Computed values

Compound; Case; Theory; Remark; Segregation energy ΔE_seg from a bulk Ru substitutional site (negative if bound) [eV]
Si in hcp Ru at the symmetric tilt grain boundary with boundary plane (11-23) and rotation axis [1-100]; Ru-site substitution, d = 2.0 Å from the GB plane, GB area per solute 0.83 nm²; r2SCAN; this method missed its lab check; -0.42